First-principles data

According to band alignment in G0W0 (on r²SCAN's bands), the (01-15) Ba3H2Si2O6 surface (space group R-3m) has an ionisation energy of the most stable surface (G₀W₀) of 7.24 eV and an electron affinity χ of the lowest-energy surface from G_0W_0 of 0.24 eV.
According to band alignment in G0W0 (on r²SCAN's bands), the (0001) Y4CaSi3O13 surface (space group P-3) has an ionisation energy of the most stable surface (G₀W₀) of 7.22 eV and an electron affinity χ of the lowest-energy surface from G_0W_0 of -0.12 eV.
At the band alignment in G0W0 (on r²SCAN's bands) level, the (001) surface of CsBa2Sr(CN2)(N3)F4 (space group Cmme) shows an ionisation energy of the most stable surface (G₀W₀) of 3.37 eV and a G0W0 electron affinity of -2.10 eV.